Simulation summary

* diethylzinc (DEZ) adsorbed on a bare Ir(111) slab, coverage 0.98 per nm², reacted: split into ZnC2H5 (on Ir) and C2H5 (on Ir), 1 Zn-C bond opened: rev-vdW-DF2 shortest bond from adsorbate C to surface Ir 2.14 Å